First-principles data

r²SCAN+rVV10 with HSE06 band edges gives the hexagonal KSnAs(10-10)/cubic GaSb(110) interface a valence band offset ΔEv (positive if lower in GaSb) of -0.153 eV and a conduction band offset ΔEc (positive if lower in GaSb) of 0.0933 eV.
DFT-r2SCAN gives rhombohedral CrTiN2 (R-3m) a volume of 9 Å3/atom.
r²SCAN+rVV10 gives Pnma BaH2(001) on P42/mnm SnO2(110) a work of separation W_sep of 1.58 J m-2, a shortest film–substrate distance of 1.79 Å and an interfacial dipole energy of -2.87 eV.
r²SCAN+rVV10 with HSE06 band edges gives the orthorhombic LaYO3(001)/cubic GeTe(100) interface, fit 3 a valence band offset ΔEv (positive if lower in GeTe) of -3.32 eV and a conduction band offset ΔEc (positive if lower in GeTe) of 2.76 eV.
r²SCAN+rVV10 gives tetragonal PaAs2(001)/D03 Fe3Al(100) a work of separation W_sep of 3.50 J m-2, a shortest film–substrate distance of 2.44 Å and a contact potential of 0.592 eV.
HSE06 + spin-orbit coupling gives the In0.25Ga0.75As0.25Sb0.75–In0.125Al0.0625Ga0.8125As0.0625Sb0.9375 heterointerface grown on GaSb(001) a conduction band offset ΔEc (positive if lower in In0.25Ga0.75As0.25Sb0.75) of 0.236 eV, a valence band offset ΔEv (positive if lower in In0.125Al0.0625Ga0.8125As0.0625Sb0.9375) of -0.0326 eV, a calculated energy gap of In0.25Ga0.75As0.25Sb0.75 of 0.323 eV and a calculated energy gap of In0.125Al0.0625Ga0.8125As0.0625Sb0.9375 of 0.526 eV.
r²SCAN+rVV10 gives Bi(01-12)/single-layer arsenene an unrelaxed W_sep of 0.338 J m-2, a vertical distance between the monolayer and the surface of 3.35 Å, a contact work function of 4.14 eV and an E_vac(with sheet) − E_vac(without sheet) of 0.156 eV.
r²SCAN+rVV10 gives Zr2ZnIn3 (Cmmm) (partner: GaN(10-10), face: (1 3 1)) a W_adh with GaN(10−10) (DFT, r²SCAN+rVV10) of 2.38 J m-2, a r2SCAN+rVV10 wetting ratio with GaN(10−10) of 0.84 and a specific interfacial energy σ with the (10−10) face of GaN calculated using r2SCAN+rVV10 of 1.12 J m-2.
r²SCAN+rVV10 with HSE06 band edges predicts that P4/nmm LaOCl(001) on P-3m1 Ba5Nb4O15(0001) has a valence band offset ΔEv (positive if lower in Ba5Nb4O15) of -1.81 eV and a conduction band offset ΔEc (positive if lower in Ba5Nb4O15) of -0.307 eV.
r²SCAN+rVV10 gives the Nb(110)–anti-CdI2-structured Nb2C(0001) interface a work of separation W_sep of 5.07 J m-2, a work of adhesion (lesser of the work of separation and twice the metal surface energy) of 4.96 J m-2, a wetting angle θ of 0 ° and an interface distance d_int of 2.45 Å.
r²SCAN+rVV10 with HSE06 band edges gives the cubic CaS(100)/cubic GaAs(100) interface a valence band offset ΔEv (positive if lower in GaAs) of -1.95 eV and a conduction band offset ΔEc (positive if lower in GaAs) of 0.139 eV.
r²SCAN+rVV10 predicts that MAX-phase Ti2AlN(10-10)/hexagonal Ti2InN(10-10) has a work of separation W_sep of 3.86 J m-2, a shortest film–substrate distance of 2.06 Å and a contact potential of 0.0393 eV.
DFT-r2SCAN gives ZnGa2O4 spinel a volume of 10 Å3/atom.
r²SCAN+rVV10 predicts that hexagonal V2AlC(0001)/hexagonal Co(0001) has a work of separation W_sep of 5.27 J m-2, a shortest film–substrate distance of 2.35 Å and a contact potential of -0.135 eV.
r²SCAN+rVV10 gives rhombohedral MoS2(0001)/cubic Si(100) a work of separation W_sep of 0.656 J m-2, a shortest film–substrate distance of 2.33 Å and an interfacial dipole energy of 0.400 eV.
r²SCAN+rVV10 gives hexagonal Mg(0001)/loellingite FeAs2(010) (remark: this method failed a lab check: work of separation) a work of separation W_sep of 1.42 J m-2.
r²SCAN+rVV10 predicts that body-centered tetragonal In(110)/hexagonal AuSn(10-11), fit 3 has a work of separation W_sep of 1.46 J m-2, a shortest film–substrate distance of 2.74 Å and a contact potential of -0.520 eV.
r²SCAN+rVV10 gives cubic LaS(100)/rhombohedral Ba3Nb2O8(01-12) a shortest film–substrate distance of 2.48 Å and an interfacial dipole energy of 0.851 eV.
r²SCAN+rVV10 gives zinc-blende ZnTe(110)/cubic GeTe(110) a work of separation W_sep of 0.635 J m-2, a shortest film–substrate distance of 2.72 Å and an interfacial dipole energy of 0.144 eV.
r²SCAN+rVV10 gives fcc Pd(111)/rhombohedral MgB9N(0001) (remark: this method failed a lab check: work of separation) a work of separation W_sep of 4.44 J m-2.
r²SCAN+rVV10 gives rock-salt MgO(100)/trigonal CaMg2Sb2(10-11) a work of separation W_sep of 0.491 J m-2, a shortest film–substrate distance of 2.01 Å and an interfacial dipole energy of -0.469 eV.
r²SCAN+rVV10 gives HfSeS in bilayer form (remark: this method failed a lab check: work of separation) an ideal work of separation of 0.276 J m-2.
r²SCAN+rVV10 predicts that tetragonal HgCdTe2(001) [zincblende (100)]/orthorhombic CaSc2O4(001) has a work of separation W_sep of 0.501 J m-2, a shortest film–substrate distance of 2.49 Å and an interfacial dipole energy of 0.355 eV.
r²SCAN+rVV10 with HSE06 band edges gives a vertical SnS2/InSe heterostructure of monolayers a conduction band offset ΔEc (positive if lower in InSe) of -0.838 eV.
r²SCAN+rVV10 with HSE06 band edges gives Ru(0001)/single-layer GaS (remark: this method failed a lab check: a barrier's change between two contacts, against spectra) a barrier height ΦBn of 0.903 eV and a barrier height ΦBp of 2.37 eV.
r²SCAN+rVV10 predicts that P63mc MgTe(10-10) on Fm-3m Xe(111) has a work of separation W_sep of 0.149 J m-2, a shortest film–substrate distance of 3.64 Å and an interfacial dipole energy of 0.529 eV.
r²SCAN+rVV10 gives Pmn21 Cu2CdSiS4(110) on Pn-3m Cu2O(111) a work of separation W_sep of 0.993 J m-2, a shortest film–substrate distance of 2.05 Å and an interfacial dipole energy of -0.0415 eV.
DFT-r2SCAN predicts that the orthorhombic CaZn2 (121) surface (Imma) has a surface energy σ of 0.9 J m-2.
r²SCAN+rVV10 predicts that monoclinic HfO2(11-1)/monoclinic Y2SiO5(10-1) has a work of separation W_sep of 1.65 J m-2, a shortest film–substrate distance of 2.05 Å and an interfacial dipole energy of 0.360 eV.
r²SCAN+rVV10 with HSE06 band edges predicts that Fm-3m K2SnCl6(100) on Pnma SrCO3(101) has a valence band offset ΔEv (positive if lower in SrCO3) of -0.655 eV and a conduction band offset ΔEc (positive if lower in SrCO3) of -3.36 eV.
HSE06 + spin-orbit coupling predicts that the Ge–Si0.875Ge0.125 heterointerface grown on Ge(001) has a conduction band offset ΔEc (positive if lower in Ge) of -0.674 eV, a valence band offset ΔEv (positive if lower in Si0.875Ge0.125) of 0.452 eV, a calculated energy gap of Ge of 0.716 eV and a calculated energy gap of Si0.875Ge0.125 of 0.494 eV.
r²SCAN+rVV10 predicts that hexagonal PdTe(10-11)/hexagonal Ru(10-10), fit 2 has a work of separation W_sep of 2.90 J m-2, a shortest film–substrate distance of 2.58 Å and a contact potential of 0.0413 eV.